Simulation summary

According to PBE, Si3GeP4SeO (P1) has an electron effective mass of 0.35 m_e.
According to PBE+D3, Zn4S3Se (Pm) has an electron effective mass of 0.16 m_e.
According to r²SCAN, SnGe3Se4 (Pm) (+2% strain along [100], no Poisson relaxation) (remark: doubtful) has an electron effective mass of 0.24 m_e.
According to PW91, Al2ScLaO6 (P-3m1) has an electron effective mass of 0.42 m_e.
According to optB88-vdW, InSc2YN4 (R-3m) (ε_[0001] = -1.2%, uniaxial) has an electron effective mass of 0.40 m_e.
According to TASK, InGa2P3 (R3) has an electron effective mass of 0.17 m_e.
At the PBEsol level, TiZr3O8 (I-42m) (remark: doubtful) shows an electron effective mass of 2.75 m_e.
According to LDA, Ge3Hf3N8 (P-6) has an electron effective mass of 0.34 m_e.
According to PBEsol+D3(BJ), orthorhombic SiSe2 (+1.5% biaxial strain parallel to (100)) has an electron effective mass of 0.71 m_e.
At the PBEsol level, ZrZnN2 (Ima2) shows an electron effective mass of 0.89 m_e.
At the r²SCAN+D4 level, LiCu3O2 (R-3m) shows an electron effective mass of 1.28 m_e.
Experimentally, HgSe (F-43m) has an electron mass of 0.03 m_e (density-of-states). According to GLLB-SC, cinnabar-type HgSe (P3_221) has an electron effective mass of 0.63 m_e.